Computed values

When cubic AlZrAg2 [No. 225] is calculated with r2SCAN meta-GGA, the imaginary part of the interband dielectric function at 0.5 eV is 1.5, the imaginary part of the interband dielectric function at 0.75 eV is 6.6, the imaginary part of the interband dielectric function at 1 eV is 13, the imaginary part of the interband dielectric function at 1.25 eV is 17, the imaginary part of the interband dielectric function at 1.5 eV is 19 and the imaginary part of the interband dielectric function at 2 eV is 13.
We ran r2SCAN meta-GGA on monoclinic Cu2Sr3Ge4 [No. 12] and found that its imaginary part of the interband dielectric function at 3 eV is 10 and its imaginary part of the interband dielectric function at 5 eV is 6.2.
We ran r2SCAN meta-GGA on trigonal Sn2Au6Sr3Si [No. 164] and found that its imaginary part of the interband dielectric function at 3 eV is 11 and its imaginary part of the interband dielectric function at 5 eV is 3.9.
We ran r2SCAN+rVV10 on La2Sn3Bi3 [Pmmm] and found that its imaginary part of the interband dielectric function at 3 eV is 14 and its imaginary part of the interband dielectric function at 5 eV is 6.0.
When La2Pd3CuZn4 [P-4m2] is calculated with r2SCAN meta-GGA, the imaginary part of the interband dielectric function at 3 eV is 8.4 and the imaginary part of the interband dielectric function at 5 eV is 4.5.
We ran r2SCAN meta-GGA on cubic Al2NiZr3C [No. 227] and found that its imaginary part of the interband dielectric function at 0.5 eV is 42, its imaginary part of the interband dielectric function at 0.75 eV is 48, its imaginary part of the interband dielectric function at 1 eV is 37, its imaginary part of the interband dielectric function at 1.25 eV is 33, its imaginary part of the interband dielectric function at 1.5 eV is 33 and its imaginary part of the interband dielectric function at 2 eV is 19.
When Hf4BN3 [Pm-3m] is calculated with r2SCAN meta-GGA, the imaginary part of the interband dielectric function at 0.5 eV is 44, the imaginary part of the interband dielectric function at 0.75 eV is 47, the imaginary part of the interband dielectric function at 1 eV is 28, the imaginary part of the interband dielectric function at 1.25 eV is 9.3, the imaginary part of the interband dielectric function at 1.5 eV is 6.5 and the imaginary part of the interband dielectric function at 2 eV is 11.
We ran r2SCAN meta-GGA on SrLaPt2Ge4 [Amm2] and found that its imaginary part of the interband dielectric function at 0.5 eV is 58, its imaginary part of the interband dielectric function at 0.75 eV is 33, its imaginary part of the interband dielectric function at 1 eV is 25, its imaginary part of the interband dielectric function at 1.25 eV is 18, its imaginary part of the interband dielectric function at 1.5 eV is 14 and its imaginary part of the interband dielectric function at 2 eV is 13.
When rhombohedral Hf4ScP5 [No. 166] is calculated with r2SCAN meta-GGA, the imaginary part of the interband dielectric function at 3 eV is 9.9 and the imaginary part of the interband dielectric function at 5 eV is 10.
We ran r2SCAN meta-GGA on Sr2LaCu6 [P6/mmm] and found that its imaginary part of the interband dielectric function at 0.5 eV is 51, its imaginary part of the interband dielectric function at 0.75 eV is 38, its imaginary part of the interband dielectric function at 1 eV is 28, its imaginary part of the interband dielectric function at 1.25 eV is 23, its imaginary part of the interband dielectric function at 1.5 eV is 16 and its imaginary part of the interband dielectric function at 2 eV is 10.
When CaPtAu3 [Cmcm] is calculated with r2SCAN meta-GGA, the imaginary part of the interband dielectric function at 3 eV is 10 and the imaginary part of the interband dielectric function at 5 eV is 5.4.
When tetragonal Ag3LaBa2O6 [No. 123] is calculated with r2SCAN meta-GGA, the imaginary part of the interband dielectric function at 3 eV is 0.99 and the imaginary part of the interband dielectric function at 5 eV is 2.3.
We ran r2SCAN meta-GGA on orthorhombic Ru6MgSc5 [No. 71] and found that its imaginary part of the interband dielectric function at 0.5 eV is 123, its imaginary part of the interband dielectric function at 0.75 eV is 42, its imaginary part of the interband dielectric function at 1 eV is 17, its imaginary part of the interband dielectric function at 1.25 eV is 9.9, its imaginary part of the interband dielectric function at 1.5 eV is 7.1 and its imaginary part of the interband dielectric function at 2 eV is 5.1.
We ran r2SCAN meta-GGA on CaPt2Zn3 [Cmcm] and found that its imaginary part of the interband dielectric function at 3 eV is 9.6 and its imaginary part of the interband dielectric function at 5 eV is 6.6.
We ran r2SCAN meta-GGA on orthorhombic Al9Zn2Sr3 [No. 71] and found that its imaginary part of the interband dielectric function at 3 eV is 17 and its imaginary part of the interband dielectric function at 5 eV is 3.8.
When Ca2Au3In [Fmmm] is calculated with r2SCAN meta-GGA, the imaginary part of the interband dielectric function at 3 eV is 7.0 and the imaginary part of the interband dielectric function at 5 eV is 6.6.
When Cu12AuGa3 [P4/mmm] is calculated with r2SCAN meta-GGA, the imaginary part of the interband dielectric function at 0.5 eV is 100, the imaginary part of the interband dielectric function at 0.75 eV is 41, the imaginary part of the interband dielectric function at 1 eV is 25, the imaginary part of the interband dielectric function at 1.25 eV is 14, the imaginary part of the interband dielectric function at 1.5 eV is 8.6 and the imaginary part of the interband dielectric function at 2 eV is 7.1.
We ran r2SCAN meta-GGA on BaRuRhAs2 [I-4m2] and found that its imaginary part of the interband dielectric function at 3 eV is 10 and its imaginary part of the interband dielectric function at 5 eV is 7.3.
When orthorhombic Au2Ag3Pd3 [No. 47] is calculated with r2SCAN meta-GGA, the imaginary part of the interband dielectric function at 0.5 eV is 32, the imaginary part of the interband dielectric function at 0.75 eV is 21, the imaginary part of the interband dielectric function at 1 eV is 20, the imaginary part of the interband dielectric function at 1.25 eV is 18, the imaginary part of the interband dielectric function at 1.5 eV is 16 and the imaginary part of the interband dielectric function at 2 eV is 14.
When rhombohedral Al2GaPdSc4 [No. 166] is calculated with r2SCAN meta-GGA, the imaginary part of the interband dielectric function at 3 eV is 14 and the imaginary part of the interband dielectric function at 5 eV is 9.2.
When rhombohedral Ag7Pd2Ba3 [No. 166] is calculated with r2SCAN meta-GGA, the imaginary part of the interband dielectric function at 0.5 eV is 71, the imaginary part of the interband dielectric function at 0.75 eV is 47, the imaginary part of the interband dielectric function at 1 eV is 33, the imaginary part of the interband dielectric function at 1.25 eV is 23, the imaginary part of the interband dielectric function at 1.5 eV is 16 and the imaginary part of the interband dielectric function at 2 eV is 11.
When orthorhombic Ru3TaY2 [No. 65] is calculated with r2SCAN meta-GGA, the imaginary part of the interband dielectric function at 3 eV is 18 and the imaginary part of the interband dielectric function at 5 eV is 12.
When monoclinic Au5Ag5Pt2 [No. 12] is calculated with r2SCAN meta-GGA, the imaginary part of the interband dielectric function at 3 eV is 8.6 and the imaginary part of the interband dielectric function at 5 eV is 4.7.
When orthorhombic NiBaP [No. 64] is calculated with r2SCAN meta-GGA, the imaginary part of the interband dielectric function at 3 eV is 8.4 and the imaginary part of the interband dielectric function at 5 eV is 6.3.